| formula | symmetry | functional | remark | energy relative to the composition-weighted average of SiO2 and SnO2 in their P6322 forms [meV per atom] |
|---|---|---|---|---|
| SnSi3O8 | P3 | DFT (LDA) | doubtful: it includes the strain energy of another functional's geometry | 4.955 |